{"compound": "SbS", "space_group": "P-3m1", "method": "r2SCAN+D3(BJ)", "lowest zone-center optical phonon frequency (negative if imaginary) [cm⁻¹]": 15.19}
{"compound": "Ba4N2HI", "space_group": "R-3m", "method": "r2SCAN+rVV10", "remark": "doubtful: it includes the strain energy of another functional's geometry", "E_form [eV/atom]": -1.08}
{"compound": "Ag2CS3", "space_group": "P21/m", "method": "r2SCAN+D3(BJ)", "volume per atom [Å^3/atom]": 20.0}
{"compound": "wurtzite BeS", "method": "PET-OMAD-S (machine-learned potential)", "shear modulus (VRH average) [GPa]": 63.68, "polycrystalline Young's modulus (Hill) [GPa]": 155.2, "highest phonon frequency at q = 0 for the cell used in the calculation [cm⁻¹]": 638.7, "Voigt-Reuss-Hill Poisson ratio ν_VRH": 0.219, "polycrystalline longitudinal elastic wave velocity vl [km/s]": 8.582, "vt (polycrystal) [km/s]": 5.149}